DFT results

Within r²SCAN+rVV10, C6H5AsN2S2 in P-1 is found to have a bulk modulus B_0 of 12 GPa.

tetragonal Pt15Mg4Y in P4/mmm was studied in r2SCAN meta-GGA, where its N(E_F) with SOC equals 0.95 per eV per atom and its cohesive energy with SOC equals 5.08 eV per atom.

Ac5Ta2O12 in C2/m was studied in HSE06 hybrid DFT, where its calculated bandgap energy equals 1.73 eV.

Within r2SCAN meta-GGA, Ca2NiGe3 in Pmm2 (remark: metallic, and in good metals electrons carry most of the heat) is found to have a K/μ of 1.75, a longitudinal sound velocity of 4.96 km/s, a shear-wave speed c_s of 2.83 km/s, an average elastic wave velocity v_m of 3.14 km/s, a T_D of 338 K and a κ_ph,min of 0.77 W m-1 K-1.

Within r2SCAN meta-GGA, orthorhombic Au2Pd3Y in Cmmm is found to have a calculated bandgap energy of 0.00 eV.

tetragonal Al3Zn4AgLa2 in P-4m2 was studied in r2SCAN meta-GGA, where its V/N equals 20.2 Å3/atom.

hexagonal Zn6Sr2Ba in P6/mmm was studied in r2SCAN meta-GGA, where its imaginary part of the interband dielectric function at 0.5 eV equals 48, its imaginary part of the interband dielectric function at 0.75 eV equals 31, its imaginary part of the interband dielectric function at 1 eV equals 24, its imaginary part of the interband dielectric function at 1.25 eV equals 19, its imaginary part of the interband dielectric function at 1.5 eV equals 16 and its imaginary part of the interband dielectric function at 2 eV equals 7.2.

Cs2KMnI6 in P-3m1 was studied in HSE06 hybrid DFT, where its calculated E_g (one spin channel) equals 3.95 eV.

Within r²SCAN+rVV10, monoclinic ClF8As in C2/c is found to have a splitting of the top two valence bands of 0.00 eV.

VRu2Be in P4/mmm was studied in r2SCAN meta-GGA, where its ħω_p (intraband, unscreened) equals 5.34 eV, its smallest principal value of unscreened ħω_p equals 4.04 eV, its lowest plasmon energy equals 14.64 eV, its solar-weighted absorptance of an optically thick sample equals 39 %, its visible light transmittance of a 10 nm film equals 10 % and its width of the hyperbolic region equals 0.00 eV.

tetragonal AlCuSiSe4 in I-4 was studied in r2SCAN meta-GGA, where its occupation n_3d per Cu atom equals 9.8, its Cu 3d-band center vs. VBM (occupied states) equals -1.17 eV, its occupation n_3p per Al atom equals 1.7, its occupation n_3p per Si atom equals 2.3, its occupation n_4p per Se atom equals 4.6 and its Se 4p-band center vs. VBM (occupied states) equals -3.07 eV.

Within r²SCAN+rVV10, monoclinic Bi2Pd2Sr in P21/m is found to have a Re ε_r at 633 nm wavelength of -5.2 and an imaginary relative permittivity (2nk) at 633 nm of 9.1.

Within r²SCAN+rVV10, Mg2MnTe3 in Cc is found to have a V/N of 32.6 Å3/atom.

tetragonal Al2Ga2Yb in I4/mmm was studied in r2SCAN meta-GGA, where its imaginary part of the interband dielectric function at 3 eV equals 20 and its imaginary part of the interband dielectric function at 5 eV equals 5.8.

Within r2SCAN meta-GGA, Mg2Rh4In2B in I4/mmm is found to have an EFG tensor eigenvalue V_zz for Mg of -1.16 ×10²¹ V/m², an EFG asymmetry (Mg) of 0.00, a magnitude of C_Q(Mg) of 5.59 MHz, a highest Mg NQR frequency of 1.68 MHz, an EFG tensor eigenvalue V_zz for Rh of 6.66 ×10²¹ V/m² and an EFG asymmetry (Rh) of 0.03.

Bi2(SO4)3 in C2/c was studied in r2SCAN meta-GGA, where its occupation n_2p per O atom equals 4.9 and its O 2p-band center vs. VBM (occupied states) equals -3.01 eV.

monoclinic RuInCa2O6 in P21/c was studied in r2SCAN meta-GGA, where its m_e* equals 1.90 m_e.

Ba2EuIrO6 in C2/m was studied in r2SCAN meta-GGA, where its calculated band gap including spin-orbit coupling equals 0.00 eV.

tetragonal WK2Br6 in I4/m was studied in r²SCAN+U+rVV10, where its E_form equals -1.26 eV per atom. When WK2Br6 (phase not stated) is measured, the formation enthalpy is -1085 kJ/mol, or -1.249 eV/atom (single crystal, 298 K).

Within r2SCAN meta-GGA, orthorhombic Cu2Er2O5 in Pna21 (remark: 4f levels left out) is found to have an E_hull of 30 meV per atom, a ρ of 7.86 g cm⁻³ and a net moment of the non-4f electrons of 0.00 μB per formula unit.

tetragonal Ga2Zn2Ba in I4/mmm was studied in r2SCAN meta-GGA, where its EFG tensor eigenvalue V_zz for Ba equals 4.14 ×10²¹ V/m², its EFG asymmetry (Ba) equals 0.00, its magnitude of C_Q(Ba) equals 23.7 MHz, its highest Ba NQR frequency equals 11.8 MHz, its EFG tensor eigenvalue V_zz for Zn equals -1.92 ×10²¹ V/m² and its EFG asymmetry (Zn) equals 0.00.

cubic GaFeRh2 in Fm-3m was studied in r2SCAN meta-GGA, where its occupation n_4p per Ga atom equals 2.4 and its normalized first moment of the occupied Ga 4p projected density of states about E_F equals -4.55 eV.

Within r²SCAN+rVV10, rhombohedral YKTe2 in R-3m is found to have an occupation n_3p per K atom of 6.0, a K 3p-band center vs. VBM (occupied states) of -13.78 eV, an occupation n_4d per Y atom of 1.8, an occupation n_5s per Te atom of 1.7, a Te 5s-band center vs. VBM (occupied states) of -10.13 eV and an occupation n_5p per Te atom of 4.9.

Within r²SCAN+rVV10, ruthenium-99 Mössbauer spectra of orthorhombic NO2RuF6 in Cmmm is found to have a Ru IS vs. Ru metal of 0.08 mm/s, a Ru quadrupole coupling constant of -0.20 mm/s, an EFG tensor eigenvalue V_zz for Ru of -2.57 ×10²¹ V/m² and an EFG asymmetry (Ru) of 0.34.